First-principles data

LiGaMo2O8 [P-1, No. 2] was studied in r2SCAN, where its elastic stiffness constant C44 equals 29.0 GPa, its elastic stiffness constant C55 equals 39.6 GPa, its elastic stiffness constant C66 equals 33.8 GPa, its elastic stiffness constant C14 equals 7.1 GPa, its elastic stiffness constant C15 equals 3.7 GPa and its elastic stiffness constant C16 equals -7.9 GPa. C7H9ClN4O2 [P-1, No. 2] was studied in r²SCAN+rVV10, where its elastic stiffness constant C45 equals -0.5 GPa, its elastic stiffness constant C46 equals -1.7 GPa and its elastic stiffness constant C56 equals 0.3 GPa. Y3Zn2Ga [P4/mmm, No. 123] was studied in r2SCAN, where its elastic stiffness constant C11 equals 102 GPa, its elastic stiffness constant C12 equals 46.5 GPa, its elastic stiffness constant C13 equals 51.7 GPa, its elastic stiffness constant C33 equals 102 GPa, its elastic stiffness constant C44 equals 55.9 GPa and its elastic stiffness constant C66 equals 52.6 GPa. Ba2GaSnP [P21/m, No. 11] was studied in r²SCAN+rVV10, where its elastic stiffness constant C44 equals 25.0 GPa, its elastic stiffness constant C55 equals 15.1 GPa, its elastic stiffness constant C66 equals 15.6 GPa, its elastic stiffness constant C15 equals 3.0 GPa, its elastic stiffness constant C25 equals -1.7 GPa and its elastic stiffness constant C35 equals 4.5 GPa. Within r2SCAN, Sc2ZnIn [P4/mmm, No. 123] is found to have an elastic stiffness constant C11 of 107 GPa, an elastic stiffness constant C12 of 61.5 GPa, an elastic stiffness constant C13 of 65.4 GPa, an elastic stiffness constant C33 of 102 GPa, an elastic stiffness constant C44 of 75.0 GPa and an elastic stiffness constant C66 of 72.2 GPa. Within r2SCAN, In11S16 [P-4m2, No. 115] is found to have an elastic stiffness constant C11 of 85.3 GPa, an elastic stiffness constant C12 of 30.2 GPa, an elastic stiffness constant C13 of 46.4 GPa, an elastic stiffness constant C33 of 64.5 GPa, an elastic stiffness constant C44 of 28.1 GPa and an elastic stiffness constant C66 of 10.3 GPa. Within r2SCAN, Ca3RuO6 [P21/c, No. 14] is found to have an elastic stiffness constant C46 of 8.2 GPa. Within r2SCAN, Sc3Zr2Al [Cmmm] is found to have an elastic stiffness constant C11 of 103 GPa, an elastic stiffness constant C12 of 62.8 GPa, an elastic stiffness constant C13 of 54.9 GPa, an elastic stiffness constant C22 of 112 GPa, an elastic stiffness constant C23 of 50.5 GPa and an elastic stiffness constant C33 of 115 GPa. Within r2SCAN, HfZn2Al5 [C2/m, No. 12] (remark: elastically unstable) is found to have an elastic stiffness constant C44 of -0.9 GPa, an elastic stiffness constant C55 of 49.4 GPa, an elastic stiffness constant C66 of 50.7 GPa, an elastic stiffness constant C15 of -33.3 GPa, an elastic stiffness constant C25 of -3.8 GPa and an elastic stiffness constant C35 of -17.8 GPa. Within r2SCAN, PdAu2Sn2Sb2 [C2/m] is found to have an elastic stiffness constant C11 of 131 GPa, an elastic stiffness constant C12 of 61.4 GPa, an elastic stiffness constant C13 of 60.7 GPa, an elastic stiffness constant C22 of 117 GPa, an elastic stiffness constant C23 of 79.0 GPa and an elastic stiffness constant C33 of 124 GPa. Within r2SCAN, La3InO3 [C2/m, No. 12] is found to have an elastic stiffness constant C46 of 1.1 GPa. ZrGa2Al3 [C2/c, No. 15] was studied in r2SCAN (remark: elastically unstable), where its elastic stiffness constant C11 equals 220 GPa, its elastic stiffness constant C12 equals 52.4 GPa, its elastic stiffness constant C13 equals 57.4 GPa, its elastic stiffness constant C22 equals 171 GPa, its elastic stiffness constant C23 equals 51.2 GPa and its elastic stiffness constant C33 equals 185 GPa. Within r2SCAN, SrSiN2 [Cmce, No. 64] (remark: elastically unstable) is found to have an elastic stiffness constant C11 of 302 GPa, an elastic stiffness constant C12 of 46.4 GPa, an elastic stiffness constant C13 of 48.3 GPa, an elastic stiffness constant C22 of 165 GPa, an elastic stiffness constant C23 of 83.1 GPa and an elastic stiffness constant C33 of 239 GPa. Within r2SCAN, ordered Ba0.5Ca0.5Ga2 [Immm, No. 71] is found to have an elastic stiffness constant C11 of 98.9 GPa, an elastic stiffness constant C12 of 34.3 GPa, an elastic stiffness constant C13 of 18.1 GPa, an elastic stiffness constant C22 of 111 GPa, an elastic stiffness constant C23 of 18.1 GPa and an elastic stiffness constant C33 of 73.8 GPa. Within r2SCAN, Zr5Al2Sn [I4/mcm, No. 140] is found to have an elastic stiffness constant C11 of 203 GPa, an elastic stiffness constant C12 of 47.4 GPa, an elastic stiffness constant C13 of 78.2 GPa, an elastic stiffness constant C33 of 135 GPa, an elastic stiffness constant C44 of 59.4 GPa and an elastic stiffness constant C66 of 67.2 GPa. Ba2AgF8 [Immm, No. 71] was studied in r2SCAN, where its elastic stiffness constant C11 equals 84.7 GPa, its elastic stiffness constant C12 equals 27.5 GPa, its elastic stiffness constant C13 equals 36.6 GPa, its elastic stiffness constant C22 equals 94.3 GPa, its elastic stiffness constant C23 equals 44.1 GPa and its elastic stiffness constant C33 equals 51.0 GPa. Within r2SCAN, ThWB4 [Cmmm] is found to have an elastic stiffness constant C44 of 220 GPa, an elastic stiffness constant C55 of 225 GPa and an elastic stiffness constant C66 of 222 GPa. CuTeSe3 [P-1] was studied in r²SCAN+rVV10, where its elastic stiffness constant C44 equals 13.3 GPa, its elastic stiffness constant C55 equals 11.5 GPa, its elastic stiffness constant C66 equals 16.2 GPa, its elastic stiffness constant C14 equals 10.0 GPa, its elastic stiffness constant C15 equals 1.0 GPa and its elastic stiffness constant C16 equals 0.3 GPa. Within r2SCAN, Mg4Pd15Bi [P4/mmm, No. 123] is found to have an elastic stiffness constant C11 of 175 GPa, an elastic stiffness constant C12 of 125 GPa, an elastic stiffness constant C13 of 132 GPa, an elastic stiffness constant C33 of 167 GPa, an elastic stiffness constant C44 of 65.4 GPa and an elastic stiffness constant C66 of 62.4 GPa. Within r²SCAN+rVV10, BaSnAsO [P63mc, No. 186] (remark: elastically unstable) is found to have an elastic stiffness constant C11 of 51.9 GPa, an elastic stiffness constant C12 of 89.3 GPa, an elastic stiffness constant C13 of 23.4 GPa, an elastic stiffness constant C33 of 67.0 GPa and an elastic stiffness constant C44 of 25.1 GPa. Ti2MnPdSb2 [R3m] was studied in r2SCAN, where its elastic stiffness constant C11 equals 171 GPa, its elastic stiffness constant C12 equals 68.3 GPa, its elastic stiffness constant C13 equals 60.9 GPa, its elastic stiffness constant C33 equals 180 GPa, its elastic stiffness constant C44 equals 49.5 GPa and its elastic stiffness constant C14 equals -9.5 GPa. SrZnGe2 [Cmcm, No. 63] was studied in r2SCAN, where its elastic stiffness constant C11 equals 76.1 GPa, its elastic stiffness constant C12 equals 26.3 GPa, its elastic stiffness constant C13 equals 50.2 GPa, its elastic stiffness constant C22 equals 131 GPa, its elastic stiffness constant C23 equals 43.3 GPa and its elastic stiffness constant C33 equals 78.0 GPa. Fe13Si3 [Amm2, No. 38] was studied in r2SCAN, where its elastic stiffness constant C11 equals 212 GPa, its elastic stiffness constant C12 equals 154 GPa, its elastic stiffness constant C13 equals 144 GPa, its elastic stiffness constant C22 equals 301 GPa, its elastic stiffness constant C23 equals 86.7 GPa and its elastic stiffness constant C33 equals 295 GPa. Within r2SCAN, neodymium pentaphosphate (NdP5O14) [P21/c, No. 14] is found to have an elastic stiffness constant C46 of -0.5 GPa. Hf3PN [Cmcm] was studied in r2SCAN, where its elastic stiffness constant C11 equals 353 GPa, its elastic stiffness constant C12 equals 121 GPa, its elastic stiffness constant C13 equals 117 GPa, its elastic stiffness constant C22 equals 286 GPa, its elastic stiffness constant C23 equals 128 GPa and its elastic stiffness constant C33 equals 392 GPa. Within r2SCAN, RbTe2O6 [Fd-3m, No. 227] is found to have an elastic stiffness constant C11 of 204 GPa, an elastic stiffness constant C12 of 72.1 GPa and an elastic stiffness constant C44 of 55.6 GPa. CaAs2 [Pnma, No. 62] was studied in r2SCAN, where its elastic stiffness constant C44 equals 39.4 GPa, its elastic stiffness constant C55 equals 26.2 GPa and its elastic stiffness constant C66 equals 35.8 GPa. Within r²SCAN+U, Ba2CoNbO6 [I4/mmm] is found to have an elastic stiffness constant C11 of 245 GPa, an elastic stiffness constant C12 of 51.8 GPa, an elastic stiffness constant C13 of 111 GPa, an elastic stiffness constant C33 of 320 GPa, an elastic stiffness constant C44 of 99.8 GPa and an elastic stiffness constant C66 of 66.5 GPa. Au(SeO3)Cl [P-1, No. 2] was studied in r²SCAN+rVV10, where its elastic stiffness constant C11 equals 32.8 GPa, its elastic stiffness constant C12 equals 21.5 GPa, its elastic stiffness constant C13 equals 14.3 GPa, its elastic stiffness constant C22 equals 86.9 GPa, its elastic stiffness constant C23 equals 21.9 GPa and its elastic stiffness constant C33 equals 47.7 GPa. Fr3Fe2Cl8 [C2/m] was studied in r²SCAN+U+rVV10, where its elastic stiffness constant C46 equals 0.8 GPa. Within r2SCAN, ZrCo4Rh [F-43m, No. 216] is found to have an elastic stiffness constant C11 of 303 GPa, an elastic stiffness constant C12 of 152 GPa and an elastic stiffness constant C44 of 76.9 GPa. La2Rh2AsPO2 [P4mm, No. 99] was studied in r2SCAN, where its elastic stiffness constant C11 equals 192 GPa, its elastic stiffness constant C12 equals 58.8 GPa, its elastic stiffness constant C13 equals 72.8 GPa, its elastic stiffness constant C33 equals 125 GPa, its elastic stiffness constant C44 equals 43.7 GPa and its elastic stiffness constant C66 equals 43.5 GPa.